Simulation summary

Compound; Space group; Case; Theory; Result
monoclinic Mg6SSe2Te3; Pm; +2.4% (100) biaxial strain; PET-OMAD-S (machine-learned potential); "total energy per atom referenced to zero strain 5.950 meV/atom; mean in-plane stress σ_∥ (positive = tensile) 1.381 GPa"
monoclinic B4N3P; Cm; -1.5% (001) biaxial strain; r2SCAN meta-GGA; "total energy per atom referenced to zero strain 7.910 meV/atom; mean in-plane stress σ_∥ (positive = tensile) -11.37 GPa"
cubic Cu7Ge; Fm-3m; +2.25% [110]/[001] shear strain; PET-OMAD-S (machine-learned potential); "total energy per atom referenced to zero strain 1.316 meV/atom; shear stress 1.589 GPa"
Cs2SeI4; I4/mmm; +1.5% biaxial strain in the (001) plane; PET-OMAD-S+D3(BJ) (machine-learned potential); "total energy per atom referenced to zero strain 1.171 meV/atom; mean in-plane stress σ_∥ (positive = tensile) 0.260 GPa"
Pd2Cl5F3; Cm; -3.6% biaxial strain in the (001) plane, other dimensions held; DFT (PBEsol); "total energy per atom referenced to zero strain 16.44 meV/atom; mean in-plane stress σ_∥ (positive = tensile) -4.383 GPa"
chalcopyrite BeSiN2; -; -1.5% (100) biaxial strain; r2SCAN meta-GGA; "total energy per atom referenced to zero strain 5.615 meV/atom; mean in-plane stress σ_∥ (positive = tensile) -7.025 GPa"
cubic Mg2Si; Fm-3m; +1% (111) biaxial strain; DFT (PBEsol); "total energy per atom referenced to zero strain 1.693 meV/atom; mean in-plane stress σ_∥ (positive = tensile) 1.266 GPa"
D022 TaPd3; I4/mmm; +1.5% biaxial strain in the (001) plane; EAM (force field); "total energy per atom referenced to zero strain 3.143 meV/atom; mean in-plane stress σ_∥ (positive = tensile) 1.859 GPa"
wurtzite ZnTe; -; -1.2% (10-10) biaxial strain; DFT (PBEsol); "total energy per atom referenced to zero strain 2.407 meV/atom; mean in-plane stress σ_∥ (positive = tensile) -1.163 GPa"
chalcopyrite CuGaTe2; I-42d; +3% uniaxial strain along [100]; PET-OMat-S (machine-learned potential); "total energy per atom referenced to zero strain 3.308 meV/atom; uniaxial stress (tension positive) 1.272 GPa"
Ba2MgF6; I4/mmm; +1.5% biaxial strain in the (001) plane, other dimensions held; PBEsol+D3; "total energy per atom referenced to zero strain 3.422 meV/atom; mean in-plane stress σ_∥ (positive = tensile) 2.374 GPa"
trigonal AlGaScN3; P3m1; -1.5% (0001) biaxial strain; r2SCAN meta-GGA; "total energy per atom referenced to zero strain 8.628 meV/atom; mean in-plane stress σ_∥ (positive = tensile) -9.486 GPa"